DFT results

According to HSE06 hybrid DFT, titanium tin oxide (TiSn9O20) (C2/m) has a theoretical SOC-corrected band gap of 3.27 eV.